Calculated properties

[r²SCAN+D3(BJ)] Au₂AsPO₈ (#5): E_mix (ref. AuPO₄ and AuAsO₄, both C2/c) = 4.071 meV per atom